Crystal & Symmetry & Case & Method & Remark & Result \\
\hline
CuAg$_{8}$ (001) & No. 2 & t$_{film}$ = 6.1 Å & PET-MAD-S 1.6 (machine-learned potential) & - & surface energy γ 1.1 J/m2 \\
Cr2Ta2C3 & C2/m & (110) surface, 8.6 Å film & HSE & - & calculated VBM–CBM gap 0.0 eV \\
Y$_{3}$Se$_{2}$ & No. 166 & neutral Vac$_{\mathrm{Y}}$ (3-fold site), supercell size: 35 atoms & rMS-RPBEl & - & density of states N(E) averaged over approximately E$_{F}$ ± 0.4 eV 0.706 states/eV per atom \\
CoYSb$_{2}$ & No. 129 & neutral Vac$_{\mathrm{Y}}$, supercell size: 32 atoms & GGA-PBEsol & - & density of states N(E) averaged over approximately E$_{F}$ ± 0.4 eV 0.626 states/eV per atom; spin polarization around the Fermi energy -5.18 %; net spin magnetic moment per cell 5.202 μB; largest on-site spin moment 0.737 μB \\
NdRbS$_{2}$ (11$\bar{2}$0) & No. 166 & t$_{film}$ = 4.1 Å & GGA-PBEsol & - & surface energy γ 0.5 J/m2 \\
CaCu2O3 & Pmmn & Rh substituting for Cu, 25% Rh & PBEsol+DMFT & - & largest screened d-shell local moment in the paramagnetic phase 0.772 μB; max. d-shell μ$_{inst}$ 1.169 μB \\
RuGeSi (001) & No. 129 & t$_{film}$ = 10.7 Å & r²SCAN & - & average nearest-neighbor distance 2.489 Å; z$_{max}$ − z$_{min}$ of the slab's atomic positions 9.113 Å; smallest interatomic separation 2.402 Å \\
AlRuBa$_{2}$O$_{6}$ & No. 225 & - & r²SCAN & not the ground state & calculated VBM–CBM gap 0.6 eV \\
Pd3V2S8 & - & sheet & GGA-PBEsol & - & a 7.106 Å; thickness between the outermost atoms 7.943 Å \\
CdSr$_{2}$O$_{3}$ (10$\bar{1}$0) & No. 164 & t$_{film}$ = 15.4 Å & sX-LDA & doubtful: the cells may differ in a second way, such as a distortion that only some of them made, so their differences needn't come from the stated change & calculated VBM–CBM gap 2.2 eV \\
PbSnIn$_{2}$Au$_{8}$Sb$_{4}$ & No. 65 & - & HSE & - & calculated VBM–CBM gap 0.0 eV \\
GaAl$_{3}$Se$_{3}$S$_{2}$ & No. 8 & - & MACE-MPA-0 (machine-learned potential) & - & E$_{f}$ -0.7 eV/atom \\
Zr4CN3 & P4/mmm & (110) surface, 6.9 Å film & rVV10 & doubtful & density of states N(E) averaged over approximately E$_{F}$ ± 0.2 eV 0.254 states/eV per atom \\
Zn$_{3}$Mg$_{2}$Se$_{4}$Te & No. 160 & - & r²SCAN & - & calculated smallest direct gap 1.126 eV \\
Sr$_{4}$GeTeI$_{2}$ & No. 10 & As$_{\mathrm{Ge}}$, substitution level 1/4 & r²SCAN & - & ΔE$_{sub}$ -1.6 eV \\
ZnRh$_{2}$Hf & No. 225 & neutral Vac$_{\mathrm{Zn}}$, vs. pure elements, 32 atoms/cell & GAM & doubtful: it includes the strain energy of another functional's geometry & defect formation enthalpy ΔH$_{f}$ 3.2 eV \\
Rh$_{4}$MnHf$_{5}$ (110) & No. 123 & t$_{film}$ = 4.5 Å & GGA-PBEsol & - & surface energy γ 1.8 J/m2 \\
Al$_{4}$CN$_{2}$O & No. 121 & Si$_{\mathrm{C}}$, substitution level 1/5 & DD-r2SCANH & - & calculated width of the largest electronic gap close to E$_{F}$ 2.875 eV; calculated energy of the lowest unoccupied state relative to the highest occupied state 2.875 eV \\
Cu$_{5}$Au & No. 189 & - & HSEsol & - & density of states N(E) averaged over approximately E$_{F}$ ± 0.2 eV 0.238 states/eV per atom \\
Sc$_{6}$SeS$_{5}$ (010) & No. 12 & t$_{film}$ = 16.5 Å & r²SCAN & - & average nearest-neighbor distance 2.527 Å; z$_{max}$ − z$_{min}$ of the slab's atomic positions 15.02 Å; smallest interatomic separation 2.418 Å \\
Al$_{5}$Mo & No. 15 & Si$_{\mathrm{Mo}}$, substitution level 1/6 & r²SCAN & - & ΔE$_{sub}$ 3.6 eV \\
As$_{2}$Se$_{3}$ & No. 12 & neutral Vac$_{\mathrm{Se}}$ (site 2 of 3), As-rich case, periodic cell with 30 atoms & PBEsol+D3(BJ) & doubtful: it includes the strain energy of another functional's geometry & defect formation enthalpy ΔH$_{f}$ 1.6 eV \\
CoPtF6 & R-3 & - & r²SCAN & - & largest on-site spin moment 2.689 μB \\
TlOCl & No. 59 & - & rVV10 & - & calculated smallest direct gap 0.682 eV \\